Calculated properties

We ran transition-state theory on HSE06-D3(BJ)//r2SCAN+rVV10 on the reaction O-[C3H9Si]* + HfCp(OMe)3 → O-Hf(C5H5)(OMe)2* + [C3H9Si]OMe (HfCp(OMe)3 = (cyclopentadienyl)trimethoxohafnium) at a full inhibitor layer of (dimethylamino)trimethylsilane (bound by SiMe3(NMe2) + H* → SiC3H9* + C2H7N; 2.5 per nm²) on amorphous HfO2 with 6.7 OH per nm² (1.19 nm² cell, gas at 10 Pa) (remark: not checked against measurements; from a constrained structure, not a true saddle; one patch of a glass that a learned potential made; with estimated vibrations) and found that its common logarithm of the forward reaction rate coefficient (per second, from the adsorbed state) at 250 °C is -6.4.